Calculated properties

| Crystal | Symmetry | Case | Method | Remark | Base-10 logarithm of the solid solubility of chlorine at 100 °C in atoms per matrix atom | Base-10 logarithm of the solid solubility of chlorine at 400 °C in atoms per matrix atom | Base-10 logarithm of the solid solubility of chlorine at 800 °C in atoms per matrix atom |
|---|---|---|---|---|---|---|---|
| CoSi | P213 | interstitial Cl, under 1 bar each of HCl and H2, if no compound forms | r2SCAN | not checked against measurements; the small cell strains the interstitial, raising its energy | -138.9 | -79.4 | -51.8 |